formula	case	method	remark	log10 of net reaction events per site per second at 150 °C, disregarding competing reactions	log10 of net reaction events per site per second at 250 °C, disregarding competing reactions	log10 of net reaction events per site per second at 350 °C, disregarding competing reactions
clean Ru(0001) surface	reaction RuO4 → RuO3* + O* at a full inhibitor layer of isopropanol (bound by iPrOH → C3H7O* + ½ H2; 3.8 per nm²), less one molecule per cell,, 1.57 nm² supercell, gas pressure 10 Pa	transition-state theory on r²SCAN+rVV10	not checked against measurements; an unconfirmed saddle; with estimated vibrations	4.3	4.3	4.2